DFT results

| compound | symmetry | case | functional | remark | result |
|---|---|---|---|---|---|
| hydroxylated α-Al2O3(0001) surface with 15.3 bridging OH groups per nm² | - | band of the Si-N stretch of N bonded to two C and Si (one mode per cell) at the reacting site after the step O-H* + SiMe2(NMe2)2 → O-SiMe2(NMe2)* + HNMe2, 1.4 nm² per periodic cell | r2SCAN+rVV10 | such values missed their lab check in r2SCAN+rVV10; the product may have lower forms | harmonic wavenumber 618 cm-1 |
| β-Si3N4 | - | N on the Si site, charge 0, C1 symmetry, local vibrational mode: the highest of 3 found about its light atoms, mostly of atoms other than the defect's N, in a phonon gap | HSE06 at r2SCAN's lattice | its lab check passed, but had no case like this; further local modes may be missing | harmonic wavenumber 834 cm-1 |
| m-ZrO2 | - | pair made of interstitial H and Zr-site Ta, charge 0, C1 symmetry, local vibrational mode: the highest of 3, mainly a stretch of Ta-H | PBEsol at r2SCAN's lattice | - | harmonic wavenumber 1730 cm-1 |
| orthorhombic HfO2 | Pca21 | pair made of interstitial H and Hf-site Al, charge -2, C1 symmetry, local vibrational mode: the highest of 3 | HSE06 at r2SCAN's lattice | - | harmonic wavenumber (96-site cell, one k-point) 1530 cm-1 |
| (111)-oriented Ge with H surface termination | - | band of the wag of AsH2 bonded to Ge (one mode per cell) at the reacting site after the step AsH3(g) + H* → AsH2* + H2(g) (at a surface Ge atom), 1.2 nm² per periodic cell | rev-vdW-DF2 | the product may have lower forms | harmonic wavenumber 564 cm-1 |
| wurtzite AlN | - | pair made of a N self-interstitial and Al-site Hf, charge -2, Cs symmetry, local vibrational mode: the highest of 3 | RPBE at r2SCAN's lattice | - | harmonic wavenumber (72-site cell, one k-point) 1051 cm-1 |
| otherwise H-covered Si(001)-2×1 | - | band of the antisymmetric Si-H stretch of SiH3 bonded to Ge (4 modes per cell) at the reacting site after the step Si2H6(g) → SiH3* + SiH3* (at the two atoms of one dimer (bare Ge and bare Ge)), 2.4 nm² cell | r2SCAN+rVV10 | the product may have lower forms | harmonic wavenumber (intensity-weighted mean) 2217 cm-1; anharmonic wavenumber (Morse estimate) 2140 cm-1; harmonic wavenumber with D in place of H 1602 cm-1 |
| α-cristobalite SiO2(101) surface with 4.9 single silanol groups per nm² | - | band of the O-H stretch of hydrogen-bonded OH bonded to Hf and Si (one mode per cell) at the reacting site before the step O-HfCl3* + N2H4 → O-HfCl2(NHNH2)* + HCl (earlier: HfCl4 binds at O-H and loses Cl as HCl), 1.6 nm² per periodic cell | rev-vdW-DF2 | such values missed their lab check in r2SCAN+rVV10 | harmonic wavenumber 3392 cm-1 |
| c-In2O3 | - | interstitial N, charge +1, C1 symmetry, local vibrational mode: the only one, mainly a stretch of O-N | HSE06 at r2SCAN's lattice | its lab check passed, but had no case like this | harmonic wavenumber 1577 cm-1 |
| monoclinic ZnGaInO4 | P2/m | pair made of O-site N and Ga-site Al, Ga and Zn ordered in rows, charge +2, C1 but nearly Cs symmetry, local vibrational mode: the 2nd highest of 4 found about its light atoms | r2SCAN meta-GGA | its lab check passed, but had no case like this; the defect has a further local mode, which wasn't calculated | harmonic wavenumber 796 cm-1 |
| zinc-blende InP | F-43m | pair made of an In vacancy and In-site Si, charge -2, Cs symmetry, local vibrational mode: the 3rd highest of 6 found about its light atoms | r2SCAN meta-GGA | further local modes may be missing | harmonic wavenumber 387 cm-1; harmonic wavenumber (64-site cell, one k-point) 390 cm-1; harmonic wavenumber (³⁰Si in place of ²⁸Si at the defect's Si) 379 cm-1 |
| clean Si0.25Ge0.75(001)-2×1 | - | band of the Si-H stretch of SiH bonded to two Cl and Si (one mode per cell) at the reacting site after the step SiH2Cl2(g) → SiHCl2* + H* (at the two atoms of one dimer (bare Si and bare Si)), 2.5 nm² per periodic cell | DFT (PBEsol) | the product may have lower forms | harmonic wavenumber 2142 cm-1 |
| HfSiO4 | I41/amd | vacancy of O next to interstitial H, charge +1, Cs symmetry, local vibrational mode: the 2nd highest of 2, a bend or wag of H across its bond to Si, in a phonon gap | r2SCAN meta-GGA | its lab check passed, but had no case like this; the H fills the vacancy | harmonic wavenumber 786 cm-1 |
| wurtzite GaN | P63mc | Ge on Ga's site next to interstitial N, charge 0, Cs symmetry, local vibrational mode: the 3rd highest of 5 | HSE06 at r2SCAN's lattice | - | harmonic wavenumber 864 cm-1 |
| gaseous SiH2F | - | name: fluorosilyl radical | ωB97X-D3(BJ) | - | harmonic wavenumber (mode 1 of 6 in ascending order) 712 cm-1; harmonic wavenumber (mode 2 of 6 in ascending order) 805 cm-1; harmonic wavenumber (mode 3 of 6 in ascending order) 876 cm-1; harmonic wavenumber (mode 4 of 6 in ascending order) 937 cm-1; harmonic wavenumber (mode 5 of 6 in ascending order) 2201 cm-1; harmonic wavenumber (mode 6 of 6 in ascending order) 2235 cm-1 |
| 4H-SiC | - | pair made of a C self-interstitial and C on the Si site, 4H polytype, charge +1, Cs symmetry, local vibrational mode: the 2nd highest of 7 | r2SCAN meta-GGA | - | harmonic wavenumber 1114 cm-1; harmonic wavenumber (¹³C in place of ¹²C at both of the defect's C) 1090 cm-1 |
| hydroxylated wurtzite ZnO(0001), with 5.6 bridging OH per nm² | - | band of the bend of OH bonded to three Zn (the lower in wavenumber of 2 such; one mode per cell) at the reacting site before the step O-H* + MoO2Cl2 → O-MoO2Cl* + HCl, 1.1 nm² cell | DFT (PBEsol) | such values missed their lab check in r2SCAN+rVV10; the slab has an unscreened polarization field; less sure, as it couples to atoms that were held | harmonic wavenumber 415 cm-1 |
| bare Ru(0001) | - | band of the antisymmetric deformation of CH3 bonded to N (mixed with the umbrella of CH3 bonded to N; the higher in wavenumber of 2 such; 15 modes per cell) at the reacting site after the step Hf(NMe2)4 → Hf(NMe2)3* + NMe2*, 1.0 nm² cell | rev-vdW-DF2 | such values missed their lab check in r2SCAN+rVV10; the product may have lower forms | harmonic wavenumber (intensity-weighted mean) 1430 cm-1 |
| monoclinic Ga2O3 | - | pair made of a Ga self-interstitial and O-site N, charge +2, at a 3-fold site of O and a 4-fold site of Ga, C1 but nearly Cs symmetry, local vibrational mode: the only one, mainly a stretch of Ga-N | r2SCAN meta-GGA | its lab check passed, but had no case like this | harmonic wavenumber 858 cm-1; harmonic wavenumber (¹⁵N in place of ¹⁴N at the defect's N) 837 cm-1 |
| zinc-blende Si0.5Ge0.5 | F-43m | pair made of interstitial H and Si-site P, an ordered alloy, charge 0, C3v symmetry, local vibrational mode: the highest of 2, mainly a stretch of P-H | RPBE at r2SCAN's lattice | may depend on the cell's size and k-points; rough, as the stretch pulls hard on its neighbours | harmonic wavenumber 1643 cm-1 |
| gaseous SFBr⁻ | - | doublet, anion of: bromofluorosulfur | ωB97X-D3(BJ) | - | harmonic wavenumber (mode 1 of 3 in ascending order) 108 cm-1; harmonic wavenumber (mode 2 of 3 in ascending order) 174 cm-1; harmonic wavenumber (mode 3 of 3 in ascending order) 557 cm-1 |
| ZB GaAs | - | pair made of interstitial H and Ga-site B, charge 0, C3v symmetry, local vibrational mode: the 3rd highest of 4, 2-fold degenerate | r2SCAN meta-GGA | less sure, as it changed much in a smaller cell | harmonic wavenumber 515 cm-1; harmonic wavenumber (D in place of the defect's H) 483 cm-1; harmonic wavenumber (¹⁰B in place of ¹¹B at the defect's B) 536 cm-1 |
| 2H-WSe2 | - | pair made of interstitial H and Se-site N, 2H polytype, at the measured lattice, charge 0, C3v symmetry, local vibrational mode: the highest of 5, mainly a stretch of N-H | HSE06 hybrid DFT | - | harmonic wavenumber 3522 cm-1 |
| gaseous CoCl3 | - | name: cobalt trichloride | ωB97X-D3(BJ) | - | harmonic wavenumber (mode 1 of 6 in ascending order) 109 cm-1; harmonic wavenumber (mode 2 of 6 in ascending order) 110 cm-1; harmonic wavenumber (mode 3 of 6 in ascending order) 110 cm-1; harmonic wavenumber (mode 4 of 6 in ascending order) 377 cm-1; harmonic wavenumber (mode 5 of 6 in ascending order) 476 cm-1; harmonic wavenumber (mode 6 of 6 in ascending order) 476 cm-1 |
| H-passivated diamond(111) with a single H on each top-layer C | - | band of the C-H stretch of CH bonded to three C (mixed with the motion of the slab's own bonds; 16 modes per cell), 0.9 nm² per periodic cell | DFT (PBEsol) | - | harmonic wavenumber (intensity-weighted mean) 2877 cm-1 |
| uncovered (110) face of molybdenum | - | band of the up-and-down vibration of H bonded to three Mo (mixed with the in-plane vibration of H bonded to three Mo; one mode per cell) at the reacting site before the step Cl* + H* → HCl (earlier: HCl dissociates at a bond to H), 1.1 nm² per periodic cell | r2SCAN+rVV10 | such values missed their lab check in r2SCAN+rVV10 | harmonic wavenumber 1142 cm-1; harmonic wavenumber with D in place of H 808 cm-1 |